| Formula | Space group | Theory | Result |
|---|---|---|---|
| Be₂Rb₃F₈ | R3̄m, No. 166 | r²SCAN | nearest neighbours (Be–F) 1.54 Å; nearest neighbours (Rb–F) 2.84 Å |
| Re₂MgBa₂N₆ | R3̄m, No. 166 | r²SCAN | nearest neighbours (Re–N) 1.77 Å; nearest neighbours (Mg–N) 2.20 Å; nearest neighbours (Ba–N) 3.05 Å |
| ZnZr₈C₄ | I4/m, No. 87 | r²SCAN | nearest neighbours (Zr–C) 2.29 Å; nearest neighbours (Zr–Zn) 3.19 Å |
| Sr2Ir2Si | C2/c | r²SCAN | nearest neighbours (Ir–Si) 2.43 Å; nearest neighbours (Sr–Ir) 3.09 Å |